Calculated properties

compound; case; theory; remark; change in adsorption energy from the clean surface (positive if weaker) [eV]
HCOO/Ru(0001) with 1.3 EtCp nm⁻² preadsorbed; in-plane cell area 1.59 nm²; RPBE//rev-vdW-DF2; "the same calculation in rev-vdW-DF2 missed its lab check on clean surfaces; the clean surface's cell may differ in width"; 0.08
MoO2 adsorbed on Mo(110) already carrying 10.7 O adatoms per square nanometre; in-plane cell area 1.12 nm²; optB88-vdW//rev-vdW-DF2; "the same calculation in rev-vdW-DF2 missed its lab check on clean surfaces; the layer rearranges into a higher form than its reference, and a lower one may exist; an adsorbed state may be short-lived; the layer has a lower arrangement that the search missed"; 2.18